crystal; system; method; remark; elastic stiffness C44 [GPa]; elastic stiffness C55 [GPa]; elastic stiffness C66 [GPa]
polar orthorhombic (Pca21) ZrO2 with Ba on 3.12% of the cation sites and compensating vacancies on 1.56% of the O sites; (001) film at +1% biaxial strain, one quasi-random Zr31BaO63 cell, single domain, axis 1 the long one and 3 along the polarization as counted from fluorite; DFT (LDA); not checked against measurements; 82; 81; 108
polar orthorhombic ZrO2 (space group 29) with cation-site Cd at 6.25% and compensating O vacancies on 3.12% of the O sublattice; stress-free, one quasi-random Zr30Cd2O62 cell, single domain, axis 1 the long one and 3 along the polarization as counted from fluorite; DFT (LDA); not checked against measurements; 74; 77; 106
polar orthorhombic Hf0.5Zr0.5O2 (space group 29) with cation-site Gd at 6.25% and compensating O vacancies on 1.56% of the O sublattice; (001) film at +2% biaxial strain, one quasi-random Hf15Zr15Gd2O63 cell, single domain, axis 1 the long one and 3 along the polarization as counted from fluorite; DFT-PBEsol; not checked against measurements; 76; 59; 91
W-doped polar orthorhombic (Pca2_1) HfO2 with W on 12.5% of the cation sites and compensating vacancies on 6.25% of the cation sites; stress-free, one quasi-random Hf26W4O64 cell, single domain, axis 1 the long one and 3 along the polarization as counted from fluorite; r2SCAN+rVV10; not checked against measurements; 73; 53; 101